DFT results

At the harmonic transition-state theory on r2SCAN+rVV10//rev-vdW-DF2 level, the surface reaction Rh(CH2CHCH2)(CO)2* + H* ⟶ Rh(CO)2* + CH3CHCH2* on the Al/Rh-terminated RhAl(110) slab (remark: the same calculation in rev-vdW-DF2 missed its lab check on barriers; the saddle is only one stage's, and another may be higher; DFT didn't follow the whole path) shows a log10 k_fwd (s⁻¹ per site, unit coverages) at 200 °C of 3.9, a log10 k_fwd (s⁻¹ per site, unit coverages) at 300 °C of 5.4, a log10 k_fwd (s⁻¹ per site, unit coverages) at 400 °C of 6.5 and a log10 of the site-normalized backward rate constant in s⁻¹ at unit coverages, 300 °C of 4.6.
At the harmonic transition-state theory on r2SCAN+rVV10//rev-vdW-DF2 level, cyclo[C(CH2CH3)(O)CCHCHCH]_ads → cyclo[C(CH2CH3)(O)CCCHCH]_ads + H_ads at the ruthenium (10-15) surface (remark: the same calculation in rev-vdW-DF2 missed its lab check on barriers) shows a log10 k_fwd (s⁻¹) at 200 °C of 9.5, a log10 k_fwd (s⁻¹) at 300 °C of 10.2, a log10 k_fwd (s⁻¹) at 400 °C of 10.7 and a log10 of the site-normalized backward rate constant in s⁻¹ at unit coverages, 300 °C of 6.5.
According to harmonic transition-state theory on RPBE//rev-vdW-DF2, Ni(CH2CHCH2)2(ads) → Ni(CH2CHCH2)(CH2CHCH)(ads) + H(ads) on Ni-terminated δ-Ni2Si(100) (axes b < a < c) has a log10 k_fwd (s⁻¹) at 200 °C of 7.5, a log10 k_fwd (s⁻¹) at 300 °C of 8.5, a log10 k_fwd (s⁻¹) at 400 °C of 9.2, a log10 of the site-normalized backward rate constant in s⁻¹ at unit coverages, 300 °C of 8.5 and a log10 of the probability of reaction per surface impingement from the gas at 300 °C of -0.1.
At the harmonic transition-state theory on r2SCAN+rVV10//rev-vdW-DF2 level, splitting of molecularly adsorbed N2 into 2 N adatoms on Al/Co-terminated CoAl(110) (remark: the same calculation in rev-vdW-DF2 missed its lab check on barriers; the slab's lower magnetic state isn't used) shows a log10 k_fwd (s⁻¹) at 200 °C of -11.2, a log10 k_fwd (s⁻¹) at 300 °C of -7.1, a log10 k_fwd (s⁻¹) at 400 °C of -4.3, a log10 of the site-normalized backward rate constant in s⁻¹ at unit coverages, 300 °C of -13.8 and a log10 of the probability of reaction per surface impingement from the gas at 300 °C of -13.8.
According to harmonic transition-state theory on r2SCAN+rVV10//rev-vdW-DF2, the reaction Al(CH3)2* + TiBr4* → Al(CH3)2Br* + TiBr3* on Al-terminated γ-TiAl(110) (remark: the same calculation in rev-vdW-DF2 missed its lab check on barriers; the energy of spin polarization is rev-vdW-DF2's; a lower minimum lies just before the saddle; the slab's lower magnetic state isn't used) has a log10 k_fwd (s⁻¹ per site, unit coverages) at 200 °C of 11.8, a log10 k_fwd (s⁻¹ per site, unit coverages) at 300 °C of 11.8 and a log10 k_fwd (s⁻¹ per site, unit coverages) at 400 °C of 11.8.
According to harmonic transition-state theory on rev-vdW-DF2, the reaction Ir(C2H4)2(acac)* → Ir(C2H4)(acac)* + C2H4* on Ir(211) (acac: acetylacetonate) (remark: this method missed its lab check on barriers; it probably has a faster way to split; DFT didn't follow the whole path) has a log10 k_fwd (s⁻¹) at 200 °C of 11.0, a log10 k_fwd (s⁻¹) at 300 °C of 11.5, a log10 k_fwd (s⁻¹) at 400 °C of 11.9, a log10 of the site-normalized backward rate constant in s⁻¹ at unit coverages, 300 °C of -11.3 and a log10 of the probability of reaction per surface impingement from the gas at 300 °C of 0.0.
At the harmonic transition-state theory on r2SCAN+rVV10//rev-vdW-DF2 level, the acac-release step SiHOC(CH3)(CHC(CH3)(O))* ⟶ acac* + SiH* at the Mo(321) surface (acac: acetylacetonate) (remark: the same calculation in rev-vdW-DF2 missed its lab check on barriers; no saddle, as the path falls straight to the products) shows a log10 k_fwd (s⁻¹) at 200 °C of 11.2, a log10 k_fwd (s⁻¹) at 300 °C of 11.5, a log10 k_fwd (s⁻¹) at 400 °C of 11.7 and a log10 of the site-normalized backward rate constant in s⁻¹ at unit coverages, 300 °C of 6.2.
According to harmonic transition-state theory on RPBE//rev-vdW-DF2, the reaction cyclo[C(CH2CH3)CH2CH2CHCH]* → EtCpH* + H* on Si-terminated CoSi2(111) (EtCpH: 1-ethylcyclopentadiene) has a log10 k_fwd (s⁻¹) at 200 °C of 3.0, a log10 k_fwd (s⁻¹) at 300 °C of 4.8, a log10 k_fwd (s⁻¹) at 400 °C of 6.0 and a log10 of the site-normalized backward rate constant in s⁻¹ at unit coverages, 300 °C of 10.4.
According to harmonic transition-state theory on RPBE//rev-vdW-DF2, the loss of one H atom from adsorbed NH2 to the Ni/Si-terminated NiSi(111) surface, leaving NH* and H* has a log10 k_fwd (s⁻¹) at 200 °C of 2.1, a log10 k_fwd (s⁻¹) at 300 °C of 3.7, a log10 k_fwd (s⁻¹) at 400 °C of 4.9 and a log10 of the site-normalized backward rate constant in s⁻¹ at unit coverages, 300 °C of 3.7.
At the harmonic transition-state theory on r2SCAN+rVV10//rev-vdW-DF2 level, dissociation of adsorbed SiClF2 into SiF2* and Cl* on Si-terminated NbSi2(10-12) (remark: the same calculation in rev-vdW-DF2 missed its lab check on barriers) shows a log10 k_fwd (s⁻¹) at 200 °C of 10.7, a log10 k_fwd (s⁻¹) at 300 °C of 11.0, a log10 k_fwd (s⁻¹) at 400 °C of 11.2 and a log10 of the site-normalized backward rate constant in s⁻¹ at unit coverages, 300 °C of 7.9.
At the harmonic transition-state theory on RPBE//rev-vdW-DF2 level, SiClF2* dissociation to SiF2* and Cl* on C54-phase TiSi2(131) with mixed Si/Ti termination (indexed with a < b < c) shows a log10 k_fwd (s⁻¹) at 200 °C of 12.2, a log10 k_fwd (s⁻¹) at 300 °C of 12.2, a log10 k_fwd (s⁻¹) at 400 °C of 12.2 and a log10 of the site-normalized backward rate constant in s⁻¹ at unit coverages, 300 °C of 6.5.
According to harmonic transition-state theory on rev-vdW-DF2, *OOH → *O2 + *H over Cu(111) (remark: this method missed its lab check on barriers) has a log10 k_fwd (s⁻¹) at 200 °C of 1.2, a log10 k_fwd (s⁻¹) at 300 °C of 3.2, a log10 k_fwd (s⁻¹) at 400 °C of 4.7 and a log10 of the site-normalized backward rate constant in s⁻¹ at unit coverages, 300 °C of 6.9.
According to harmonic transition-state theory on r2SCAN+rVV10//rev-vdW-DF2, the reaction Ni(CO)* → Ni* + CO* on Si-terminated NiSi2(111) (remark: the same calculation in rev-vdW-DF2 missed its lab check on barriers; no saddle was found on the path) has a log10 k_fwd (s⁻¹) at 200 °C of -2.6, a log10 k_fwd (s⁻¹) at 300 °C of 0.3, a log10 k_fwd (s⁻¹) at 400 °C of 2.3 and a log10 of the site-normalized backward rate constant in s⁻¹ at unit coverages, 300 °C of 11.9.
According to harmonic transition-state theory on optB88-vdW//rev-vdW-DF2, the reaction SiH* → H* + Si* on Ru/Si-terminated CsCl-type RuSi(110) (remark: the same calculation in rev-vdW-DF2 missed its lab check on barriers) has a log10 k_fwd (s⁻¹) at 200 °C of 9.2, a log10 k_fwd (s⁻¹) at 300 °C of 9.9, a log10 k_fwd (s⁻¹) at 400 °C of 10.5 and a log10 of the site-normalized backward rate constant in s⁻¹ at unit coverages, 300 °C of 11.0.
At the harmonic transition-state theory on r2SCAN+rVV10//rev-vdW-DF2 level, CHOH(ads) → CH(ads) + OH(ads) on Si-terminated t-WSi2(112) (remark: the same calculation in rev-vdW-DF2 missed its lab check on barriers; the surface itself rearranges) shows a log10 k_fwd (s⁻¹) at 200 °C of 7.2, a log10 k_fwd (s⁻¹) at 300 °C of 8.2, a log10 k_fwd (s⁻¹) at 400 °C of 8.8 and a log10 of the site-normalized backward rate constant in s⁻¹ at unit coverages, 300 °C of -10.8.
At the harmonic transition-state theory on RPBE//rev-vdW-DF2 level, the reaction Al(CH3)2(Cp)* → Al(CH3)(Cp)* + CH3* on Al/Sc-terminated Al3Sc(111) shows a log10 k_fwd (s⁻¹) at 200 °C of 7.2, a log10 k_fwd (s⁻¹) at 300 °C of 8.1, a log10 k_fwd (s⁻¹) at 400 °C of 8.7, a log10 of the site-normalized backward rate constant in s⁻¹ at unit coverages, 300 °C of 7.5 and a log10 of the probability of reaction per surface impingement from the gas at 300 °C of -10.8.